{"compound": "Cd2CuGaS4", "space_group": "Cm, #8", "method": "r2SCAN", "remark": "with a line 91% as strong at 234 cm⁻¹", "strongest IR peak position [cm-1]": 256}